DFT results

outward diffusion of C at the W(110) surface, 1.8 C atoms/nm², from its most stable site up to 2.15 Å deep to that on the surface; r2SCAN+rVV10 on rescaled rev-vdW-DF2 geometries; effective barrier for the overall process, ZPE not included: 1.09 eV
SiO2(101) surface in the α-cristobalite phase with a silanol number of 4.9 OH/nm² (single silanols), etch step (*CH2)SiF2(CH3) + HCl(g) → *CH3 + SiClF2(CH3)(g) (HCl breaking the last Si-C back bond), in-plane cell area of 1.63 nm²; r2SCAN+rVV10 (remark: so low a frequency is only rough); TS imaginary frequency (lower bound): 183 cm-1
anti-CdI2-type dititanium oxide (P-3m1); PBEsol; a: 2.953 Å; lattice parameter c: 4.724 Å; vs measured: a = 2.959 Å (anti-CdI2 type, 298 K)
substrate-free ultrathin film of anatase-type TiO2 (parent space group I41/amd, (001) orientation, 3 cation layers), zero adsorbate coverage; r2SCAN+rVV10 (remark: not checked against measurements); ⟨q_Bader⟩ of cations in cation layer 1 (surface layer = 1, average of both faces): 2.28 e; ⟨q_Bader⟩ of cations in cation layer 2 (surface layer = 1, average of both faces): 2.35 e
a-In-Ga-O (cation ratio In:Ga = 3:1), O atom (bonded to 3 In at 2.10 to 2.22 Å), defect-free, melt-quenched sample 2; HSE06 on r2SCAN geometries (remark: such values missed their lab check; a learned potential made the glass); electric quadrupole coupling constant C_Q of the O-17 nucleus: 4.84 MHz
o-hafnium oxide (Pca21), Cu in an interstitial position; HSE06 (remark: a lower state may be missing; the carriers may be the host's own; less sure for a partly filled d or f shell; the host's gap may be too narrow; this method missed its lab check); trap level E_t − E_v (+2/+1): 2.06 eV; trap depth E_c − E_t (+2/+1): 4.01 eV; trap level E_t − E_v (+1/-1): 4.77 eV; trap depth E_c − E_t (+1/-1): 1.30 eV
gaseous VS2, name: vanadium disulfide; binary-encounter-Bethe (BEB) theory on Hartree-Fock orbitals with an ωB97M-V threshold (remark: not checked against measurements; its ionization threshold is unsure; Hartree-Fock's electronic state may differ from DFT's); electron collisional ionisation rate coefficient in a Maxwellian plasma with kT_e = 2 eV: 4.6e-16 m³/s; electron collisional ionisation rate coefficient in a Maxwellian plasma with kT_e = 3 eV: 3.4e-15 m³/s; electron collisional ionisation rate coefficient in a Maxwellian plasma with kT_e = 5 eV: 2e-14 m³/s; electron collisional ionisation rate coefficient in a Maxwellian plasma with kT_e = 10 eV: 8.9e-14 m³/s
zinc-blende GeSi (F-43m), interstitial Ni, with the pure elements as reservoirs; rev-vdW-DF2 with HSE06 band edges (remark: a lower state may be missing; not checked against measurements); formation energy (E_F = E_g/2): 1.07 eV; thermodynamically stable charge state at E_F = E_VBM + E_g/2: 0.00 e
gaseous IrCp(thf)⁻, quartet, in loosely held pieces, anion of: (cyclopentadienyl)(tetrahydrofuran)iridium; r2SCAN-D4//ωB97X-D3(BJ) (remark: a ground state's spin is unsure); E_elec(S = 1/2) − E_elec(S = 3/2): 0.05 eV
silicon-I, substitutional Co, charge 0, spin 1/2, about C3v symmetry, nucleus: Co with 4 Si at 2.31 to 2.33 Å, part of the defect and with the most spin; PBEsol on HSE06 geometries (remark: not fully relaxed; another electronic state than HSE06's; may be spin-contaminated); Voronoi spin population of the atom: 0.529 electrons
Ru2Al3 (I4/mmm), Cl hopping between interstitial positions, along [001], the slowest diffusion direction; PBEsol + harmonic transition-state theory on rescaled r2SCAN geometries and vibrations (remark: not checked against measurements; most of the impurity would be trapped at vacancies, so a measured diffusivity would be lower; reaching this path from the most stable site may cost more); log₁₀[D(100 °C)/(m² s⁻¹)]: -41.6; log₁₀[D(400 °C)/(m² s⁻¹)]: -25.6; log₁₀[D(800 °C)/(m² s⁻¹)]: -18.2; activation energy for diffusion from the Arrhenius slope at 400 °C: 2.66 eV; base-10 logarithm of the Arrhenius prefactor for diffusion in m²/s at 400 °C: -5.7
decomposition of adsorbed SiH3N(CH3)2 to adsorbed SiH2N(CH3)2 and adsorbed H on the silicon-terminated (10-11) face of hexagonal MoSi2; harmonic transition-state theory on RPBE//rev-vdW-DF2 (remark: the surface itself rearranges); log10 of the backward rate constant in site⁻¹ s⁻¹ at 300 °C and unit coverages: -2.0
InGaZnO4 in the amorphous state, Zn atom (bonded to 5 O; 2.23 Å from the defect) at interstitial H (charge +1; as a hydroxyl; nearest metals Zn at 2.2 Å, Ga at 2.4 Å, In at 2.7 Å, Ga at 2.8 Å and In at 2.9 Å); HSE06 on r2SCAN geometries (remark: such values missed their lab check; a learned potential made the glass); ⁶⁷Zn NQCC (C_Q): -18.8 MHz
OH on O-precovered Mo(110) (15.2 O/nm²), A = 1.12 nm²; optB88-vdW//rev-vdW-DF2 (remark: the same calculation in rev-vdW-DF2 missed its lab check on clean surfaces; the surface itself rearranges); ΔE_f [H2O(g)/H2(g) reference]: -0.23 eV; change in adsorbate binding energy from the clean surface (positive = weakened, negative = strengthened): 1.24 eV
a-Ta2O5 (4.7 OH/nm²), reaction O-H* + Mo(C6H6)2 → O-Mo(C6H6)(C6H6·H)*, 1.27 nm² surface unit cell, gas-phase pressure of 10 Pa; transition-state theory on HSE06-D3(BJ)//r2SCAN+rVV10 (remark: r2SCAN+rVV10 missed its lab check on sticking probabilities; a lower path may exist; a structure isn't fully relaxed; one patch of a glass that a learned potential made; the product can fall back, so it assumes a further step that takes 1 s; the slab has a lower form); log10(net TOF / s⁻¹) at 150 °C, without competing reactions: -3.4; log10(net TOF / s⁻¹) at 250 °C, without competing reactions: -3.6; log10(net TOF / s⁻¹) at 350 °C, without competing reactions: -5.2; log10(net TOF / s⁻¹) at 450 °C, without competing reactions: -6.4
Bi-substituted 3C-SiC (F-43m, 1.56% of the C sublattice, dopant concentration 7.6×10²⁰ cm⁻³), regularly spaced neutral dopants, constrained to the pristine r2SCAN cell, no SO coupling; r2SCAN (remark: the same calculation in HSE06 missed its lab check); optical mass m_opt of the unperturbed host bands filled to the same electron concentration: 0.343 mₑ; ħω_p (unscreened, undoped host in the RBA, equal electron density): 1.74 eV